Computed values

With r²SCAN+rVV10, we obtain for the (100) surface of orthorhombic SiSe2 (Ibam) (ending in Se over Si, from the bulk band edges) an IP of 5.86 eV.
Calculations on the (1-11) surface of triclinic Bi14MoO24 (P1) (BiO-terminated, with Bi2O2 beneath, from the bulk band edges) with r2SCAN meta-GGA yield an IP of 5.41 eV.
With HSE06 hybrid DFT, we obtain for the (112) surface of orthorhombic Sr3Cu2O5 (Immm) (O-terminated, with Cu beneath, from the bulk band edges) an IP of 5.89 eV.
Calculations on the (110) surface of monoclinic CaMoSiO5 (C2/c) (O-terminated, with CaSiO beneath, from the bulk band edges) with r²SCAN+U yield an IP of 6.24 eV.
With HSE06 hybrid DFT, we obtain for the (100) surface of orthorhombic La2CrN4 (Pnma) (La-terminated, with 2 N, N, Cr and LaN beneath, from the bulk band edges) an IP of 4.60 eV.
With r2SCAN meta-GGA, we obtain for the (10-1) surface of monoclinic AgMn(PO4)2 (C2/m) (O-terminated, with O and 2 O beneath, from the bulk band edges) an IP of 8.05 eV.
With r²SCAN+rVV10, we obtain for the (10-11) surface of rhombohedral Na2Hf(OH)6 (R-3) (H-terminated, with O and Na beneath, from the bulk band edges) an IP of 5.35 eV.
With HSE06 hybrid DFT, we obtain for the (110) surface of cubic perovskite SrZrO3 (terminated by a half layer of O, with SrZrO beneath, from the bulk band edges) an IP of 6.83 eV.
With r²SCAN+U, we obtain for the (100) surface of monoclinic BaCaVO(PO4)2 (P21/c) (terminated by a half layer of O, with a half layer of O and O beneath, from the bulk band edges) an IP of 7.05 eV.
Calculations on the (101) surface of tetragonal Ga2Se3 (I41md) (terminated by a half layer of Ga, with Se beneath, from the bulk band edges) with HSE06 hybrid DFT yield an IP of 6.40 eV.
Calculations on the (001) surface of orthorhombic Ca2RuO4 (Pbca) (O-terminated, with Ca beneath, from the bulk band edges) with HSE06 hybrid DFT yield an IP of 3.66 eV.
Calculations on the (010) surface of triclinic Ag2PdIrF8 (P-1) (Ag-terminated, with F beneath, from the bulk band edges) with r2SCAN meta-GGA yield an IP of 6.48 eV.
With HSE06 hybrid DFT, we obtain for the (40-1) surface of monoclinic BaTe2F10 (C2/c) (terminated by F (out of 3 F), with TeF (out of TeF2), F (out of TeF2), 2 F (out of 3 F) and Ba beneath, from the bulk band edges) an IP of 8.21 eV.
Calculations on the (010) surface of monoclinic Mg2CdO3 (Cc) (MgCdO-terminated, with O beneath, from the bulk band edges) with HSE06 hybrid DFT yield an IP of 6.57 eV.
Calculations on the (001) surface of monoclinic BaSi(PO4)2 (C2/m) (terminated by a half layer of Ba, with O beneath, from the bulk band edges) with HSE06 hybrid DFT yield an IP of 4.72 eV.
With HSE06 hybrid DFT, we obtain for the (010) surface of monoclinic Ba2CaIn2P4 (C2/m) (Ba2CaIn2P4-terminated, with Ba2CaIn2P4 beneath, from the bulk band edges) an IP of 3.83 eV.